Computed values

Zr₃Sn₂Se₈ (zirconium tin selenide) (No. 12), Sb-on-Sn substitution, in the growth limit that most favours this defect by r2SCAN+rVV10 with HSE06 band edges -> formation energy with Fermi level at valence band top (charge +1) -0.03 eV, formation energy with Fermi level at valence band top (charge 0) 0.85 eV
Sr₃SbBO₃ (No. 194), missing O atom, in the growth limit that most favours this defect by r2SCAN with HSE06 band edges -> formation energy with Fermi level at valence band top (charge +2) 0.07 eV, formation energy with Fermi level at valence band top (charge +1) 0.46 eV, formation energy with Fermi level at valence band top (charge 0) 1.43 eV, formation energy with Fermi level at valence band top (charge -1) 4.50 eV, formation energy with Fermi level at valence band top (charge -2) 7.87 eV